Calculated properties

1. InNb6Ru (Pm-3), substitutional iridium impurity at the ruthenium site (IrRu), substituted fraction x = 1/4: r2SCAN density of states within about 0.4 eV of the Fermi level 0.761 states/eV per atom
2. Fe4PtPd (F-43m): LDA density of states within about 0.4 eV of the Fermi level 0.957 states/eV per atom, spin polarisation near the Fermi level -4.90 %, largest spin moment on one atom 2.167 μB
3. Nb5W4 (I4/mmm), Zr substituting for Nb (8-fold site), 1 in 15: HSE06 density of states within about 0.4 eV of the Fermi level 0.712 states/eV per atom
4. Pd2Te3 (R-3): r2SCAN+SOC density of states within about 0.4 eV of the Fermi level 0.501 states/eV per atom
5. Mn3Co5Ni2 (P4/mmm), Ir substituting for Co (site 3 of 3), 10% Ir: PBEsol (remark: not the ground state) density of states within about 0.4 eV of the Fermi level 1.399 states/eV per atom, spin polarisation near the Fermi level -3.88 %, net spin moment of the cell 17.95 μB, largest spin moment on one atom 1.728 μB
6. CHfW (P31m), neutral vacancy on the carbon sublattice (VC) (site 2 of 2), 27-atom simulation cell: HISS density of states within about 0.4 eV of the Fermi level 0.358 states/eV per atom
7. ordered Sn0.25Ge0.625Si0.125 (Pm), neutral vacancy on the tin sublattice (VSn) (next to 2 Ge and 2 Si), 32-atom simulation cell: HSE06 density of states within about 0.4 eV of the Fermi level 0.186 states/eV per atom
8. Ti3Ir2Ga3 (P-62m): PBEsol density of states within about 0.4 eV of the Fermi level 0.518 states/eV per atom